Computed values

monoclinic Li2ScMnS4 (space group P2/m), titanium-for-scandium substitution (Ti_Sc), 1 of 4 replaced; vdW-DF-cx (remark: doubtful: it includes the strain energy of another functional's geometry); substitutional energy 1.26 eV
tetragonal Ba3NiN2O (space group P4/mmm), arsenic-for-oxygen substitution (As_O), 1 of 4 replaced; GGA-PBEsol; substitutional energy 4.48 eV
orthorhombic MoIr2Co (space group Cmcm), rhodium-for-cobalt substitution (Rh_Co), 1 of 8 replaced; HSE; substitutional energy -1.16 eV
Pb3SnS4 (space group P21/m), Sb substituting for Pb (site 2 of 3), 1 in 12; r²SCAN+rVV10; substitutional energy 1.58 eV
Mg2GeSiN4 (space group Pmn21), In substituting for Si, 1 in 4; r²SCAN+rVV10; substitutional energy 5.36 eV
orthorhombic SrCu2O3 (space group Cmmm), selenium-for-oxygen substitution (Se_O) (6-fold site), 1 of 18 replaced; r²SCAN; substitutional energy 3.89 eV
rhombohedral Pd3NiGa4 (space group R3), gold-for-nickel substitution (Au_Ni), 1 of 4 replaced; LDA (remark: doubtful: it includes the strain energy of another functional's geometry); substitutional energy -0.01 eV
monoclinic ordered CdS0.6Se0.4 (space group Cm), tellurium-for-sulfur substitution (Te_S) (site 1 of 2), 1 of 9 replaced; MS-B86bl (remark: doubtful: it includes the strain energy of another functional's geometry); substitutional energy 0.38 eV
cubic MnCoPtZn (space group F-43m), nickel-for-cobalt substitution (Ni_Co), 1 of 8 replaced; GGA-PBEsol; substitutional energy -0.37 eV
monoclinic La3Ag4Sn2Ge2 (space group C2/m), aluminum-for-tin substitution (Al_Sn), 1 of 6 replaced; HSE; substitutional energy 0.68 eV
Mg2SeI2, antimony-for-selenium substitution (Sb_Se) in a sheet, 1 of 7 replaced; vdW-DF2 (remark: doubtful: it includes the strain energy of another functional's geometry); substitutional energy 2.94 eV
tetragonal Y4Ag3Zn (space group P4/mmm), gold-for-zinc substitution (Au_Zn), 1 of 4 replaced; r²SCAN+SOC (remark: doubtful: it includes the strain energy of another functional's geometry); substitutional energy -1.09 eV
stannite Cu2CdGeSe4, antimony-for-selenium substitution (Sb_Se), 1 of 16 replaced; MS1 (remark: doubtful: it includes the strain energy of another functional's geometry); substitutional energy 1.24 eV
monoclinic Ga3Al4N7 (space group Cm), iron-for-gallium substitution (Fe_Ga) (site 3 of 3), 1 of 6 replaced; r²SCAN+rVV10; substitutional energy 1.66 eV
hexagonal BaRh3Ge2 (space group P6/mmm), yttrium-for-barium substitution (Y_Ba), 1 of 6 replaced; optB88-vdW; substitutional energy -0.59 eV
monoclinic Y3Cu8Ga (space group Cm), tantalum-for-yttrium substitution (Ta_Y) (next to 12 Cu, 1 Ga and 3 Y), 1 of 9 replaced; GGA-PBEsol; substitutional energy 1.81 eV
Zn6S3Se2Te (space group Cm), Sb substituting for S (site 2 of 3), 1 in 9; HSE (remark: doubtful: it includes the strain energy of another functional's geometry); substitutional energy 2.90 eV
hexagonal BaPdTe (space group P6_3/mmc), yttrium-for-barium substitution (Y_Ba), 1 of 8 replaced; PET-OMat-S (machine-learned potential); substitutional energy 1.06 eV
tetragonal Sr2Au3Al4Sb (space group P-4m2), zinc-for-gold substitution (Zn_Au) (4-fold site), 1 of 12 replaced; GGA-PBEsol; substitutional energy 0.80 eV
GeAs2Te4 (space group R-3m), Cl substituting for Te (6-fold site), 1 in 16; vdW-DF (remark: doubtful: it includes the strain energy of another functional's geometry); substitutional energy -1.10 eV
cubic ordered In0.75Ga0.25Bi (space group P-43m), zinc-for-gallium substitution (Zn_Ga), 1 of 4 replaced; r²SCAN; substitutional energy 0.01 eV
1T-ZrTe2 (space group P-3m1), iron-for-zirconium substitution (Fe_Zr), 1 of 9 replaced; LDA (remark: doubtful: it includes the strain energy of another functional's geometry); substitutional energy 4.09 eV
tetragonal BaZrO3 (space group I4/mcm), cobalt-for-zirconium substitution (Co_Zr), 1 of 6 replaced; r²SCAN; substitutional energy 9.38 eV
L12 Pt3Sn, antimony-for-tin substitution (Sb_Sn), 1 of 8 replaced; GGA-PBEsol; substitutional energy 0.99 eV